DFT results

[r2SCAN] NbN (niobium(III) nitride) (space group Fm3̄m, cubic), in tension along [111], other stresses relaxed (remark: in r2SCAN the structure is unstable, or nearly so, even before it's strained): true tensile stress (at 60% tensile strain) = 98.4 GPa
[RPBE] AlN (aluminium nitride) (space group P6₃mc, hexagonal), ordered alloy with Y substituting for 1 of 8 Al atoms, wurtzite structure, neutral Al7YN8 cell of symmetry P3m1, in tension along [0001], other stresses relaxed: true tensile stress (at 1% tensile strain) = 2.49 GPa, true tensile stress (at 2.5% tensile strain) = 6.29 GPa, true tensile stress (at 5% tensile strain) = 12.5 GPa, true tensile stress (at 7.5% tensile strain) = 18.3 GPa, true tensile stress (at 10% tensile strain) = 23.1 GPa, true tensile stress (at 11.7% tensile strain) = 24.9 GPa
[PBEsol] NiAl (space group Pm-3m), in uniaxial strain normal to (111), lateral lattice held (remark: past the first instability in r2SCAN): true tensile stress (at 15% tensile strain) = 25.7 GPa, true tensile stress (at 18% tensile strain) = 26.8 GPa, true tensile stress (at 21% tensile strain) = 27.4 GPa, true tensile stress (at 24% tensile strain) = 27.7 GPa, true tensile stress (at 27% tensile strain) = 27.7 GPa, true tensile stress (at 30% tensile strain) = 27.6 GPa
[PBEsol] C (carbon) (space group Fd3̄m, cubic), under a constant hydrostatic pressure of 4 GPa, in tension along [100], other stresses relaxed, stress and strain counted from the hydrostatic state: true tensile stress (at 30% tensile strain) = 210.4 GPa
[r2SCAN] ZrN (zirconium(III) nitride) (space group Fm3̄m, cubic), in tension along [100], other stresses relaxed (remark: past the first instability in r2SCAN): true tensile stress (at 10% tensile strain) = 29.1 GPa, true tensile stress (at 12.5% tensile strain) = 30.1 GPa, true tensile stress (at 15% tensile strain) = 29.3 GPa
[RPBE] W (space group Im-3m), under a constant hydrostatic pressure of 8 GPa, in tension along [100], other stresses relaxed, stress and strain counted from the hydrostatic state: true tensile stress (at 1% tensile strain) = 4.19 GPa, true tensile stress (at 2.5% tensile strain) = 9.91 GPa, true tensile stress (at 5% tensile strain) = 17.9 GPa, true tensile stress (at 7.5% tensile strain) = 24.2 GPa, true tensile stress (at 10% tensile strain) = 27.8 GPa, true tensile stress (at 12.5% tensile strain) = 28.9 GPa
[r2SCAN] TiSi₂ (titanium disilicide) (space group Fddd, orthorhombic), C54 structure, axes b < a < c, in uniaxial strain normal to (100), lateral lattice held: true tensile stress (at 12% tensile strain) = 20.7 GPa, true tensile stress (at 15% tensile strain) = 12.6 GPa
[PBEsol] TiN (titanium(III) nitride) (space group Fm3̄m, cubic), in uniaxial strain normal to (110), lateral lattice held (remark: past the first instability in r2SCAN): true tensile stress (at 9% tensile strain) = 37.3 GPa, true tensile stress (at 12% tensile strain) = 44.9 GPa, true tensile stress (at 15% tensile strain) = 50.6 GPa, true tensile stress (at 18% tensile strain) = 54.8 GPa, true tensile stress (at 21% tensile strain) = 57.6 GPa, true tensile stress (at 24% tensile strain) = 59.2 GPa
[RPBE] Ir (iridium) (space group Fm3̄m, cubic), in uniaxial strain normal to (111), lateral lattice held (remark: past the first instability in r2SCAN): true tensile stress (at 9% tensile strain) = 38.6 GPa, true tensile stress (at 12% tensile strain) = 44.1 GPa, true tensile stress (at 15% tensile strain) = 46.4 GPa, true tensile stress (at 18% tensile strain) = 46.8 GPa, true tensile stress (at 21% tensile strain) = 45.9 GPa, true tensile stress (at 24% tensile strain) = 44.3 GPa
[r2SCAN] LiTaO₃ (lithium metatantalate) (space group R3c, rhombohedral), LiNbO3-type structure, in tension along [0001], other stresses relaxed (remark: past the first instability in r2SCAN): true tensile stress (at 15% tensile strain) = 29.0 GPa, true tensile stress (at 17.5% tensile strain) = 30.9 GPa, true tensile stress (at 20% tensile strain) = 31.7 GPa, true tensile stress (at 22.5% tensile strain) = 31.6 GPa, true tensile stress (at 25% tensile strain) = 31.3 GPa, true tensile stress (at 27.5% tensile strain) = 30.1 GPa
[RPBE] BaTiO3 (space group P4mm), tetragonal perovskite structure, in tension along [001], other stresses relaxed (remark: in r2SCAN the structure is unstable, or nearly so, even before it's strained): true tensile stress (at 6.2% tensile strain) = 0.60 GPa, true tensile stress (at 6.9% tensile strain) = 0.64 GPa, true tensile stress (at 7.5% tensile strain) = 0.68 GPa, true tensile stress (at 8.1% tensile strain) = 0.73 GPa, true tensile stress (at 8.8% tensile strain) = 0.79 GPa, true tensile stress (at 9.4% tensile strain) = 0.85 GPa
[RPBE] WSi2 (space group I4/mmm), C11b structure, under a constant hydrostatic pressure of 4 GPa, in tension along [100], other stresses relaxed, stress and strain counted from the hydrostatic state (remark: past the first instability in r2SCAN): true tensile stress (at 14.3% tensile strain) = 35.6 GPa, true tensile stress (at 15% tensile strain) = 35.4 GPa, true tensile stress (at 15.6% tensile strain) = 35.0 GPa, true tensile stress (at 16.2% tensile strain) = 34.0 GPa, true tensile stress (at 17.5% tensile strain) = 31.4 GPa